{"compound": "Sc2PBi", "space_group": "R-3m", "system": "neutral O interstitial, 28-atom cell, from the pure elements", "method": "MACE-MPA-0 (machine-learned potential)", "energy of formation [eV]": -2.1}
{"compound": "Rb2Cd2OSe2", "space_group": "C2/m", "system": "(010) slab, 8.5-Å-thick slab", "method": "GGA-PBEsol", "computed Eg [eV]": 1.5}